{"compound": "titanium orthosilicate", "space_group": "Pmmm", "method": "LDA", "remark": "doubtful", "mean electron mass [electron masses]": 1.06}
{"compound": "RbF5", "space_group": "I4_1/amd", "system": "at the lattice parameters of KF5", "method": "optB88-vdW", "mean electron mass [electron masses]": 0.35}
{"compound": "Mg2Cd3S3Se2", "space_group": "Imm2", "method": "PBEsol", "mean electron mass [electron masses]": 0.15}
{"compound": "C6H8Te4", "space_group": "P1", "system": "under an applied pressure of 4 GPa", "method": "r²SCAN+D3(BJ)", "mean electron mass [electron masses]": 0.74}
{"compound": "SnZrO3", "space_group": "P4mm", "method": "PBEsol", "mean electron mass [electron masses]": 0.33}
{"compound": "CuBiTe3", "space_group": "Cmc21", "method": "r2SCAN", "mean electron mass [electron masses]": 0.32}
{"compound": "BaMgPH", "space_group": "P4/nmm", "method": "PBEsol", "mean electron mass [electron masses]": 0.64}
{"compound": "C2Br3N", "space_group": "P2_1/c", "system": "under an applied pressure of 1.5 GPa", "method": "GAM", "mean electron mass [electron masses]": 2.18}